Simulation summary

rhombohedral AgCNS (R3m) was studied in AFQMC, where its E_coh equals 4.313 eV atom⁻¹.
Within AFQMC, SiNH6F (R3m) is found to have an E_coh of 3.311 eV atom⁻¹.
monoclinic bromine(I) chloride (Cm) was studied in AFQMC, where its E_coh equals 1.391 eV atom⁻¹.
trigonal CsRbLiInH6 (P3m1) was studied in AFQMC, where its E_coh equals 2.154 eV atom⁻¹.
Within AFQMC, orthorhombic sulfur(IV) oxide (Aea2) is found to have an E_coh of 3.904 eV atom⁻¹.
Measurements on CdS (P63mc) find a cohesive energy of 2.84 eV per atom (heats of formation). Within AFQMC, zinc-blende CdS (F-43m) is found to have an E_coh of 2.854 eV atom⁻¹.
Within AFQMC, orthorhombic CaMgC4 (Cmmm) is found to have an E_coh of 5.520 eV atom⁻¹.
Within AFQMC, trigonal SrBeSbH (P3m1) is found to have an E_coh of 3.324 eV atom⁻¹.